First-principles data

| Crystal | Symmetry | Case | Method | Remark | ²⁹Si a_iso [MHz] | ²⁹Si anisotropic hyperfine parameter b (with A∥ = a + 2b) [MHz] |
|---|---|---|---|---|---|---|
| diamond cubic silicon | No. 227 | Ga–Mn defect pair (Ga_Si–Mn_i), charge +1, spin 5/2, about C3v symmetry, nucleus: Si with 4 Si at 2.36 to 2.42 Å and 1 Mn at 2.82 Å, 2.82 Å from the atom with the most spin, mean of 3 alike | DD-PBE0 on HSE06 geometries | the isotropic part lacks core polarization | -4.09 | -0.99 |
| 4H-silicon carbide | - | Al–B defect pair (Al_Si–B_Si), 4H polytype, charge -1, spin 1/2, on the hexagonal site of Si and the quasi-cubic site of Si, about Cs symmetry, nucleus: Si with 4 C at 1.86 to 1.89 Å, 1.86 Å from the atom with the most spin | DD-PBE0 on HSE06 geometries | the isotropic part lacks core polarization | 24.1 | 0.53 |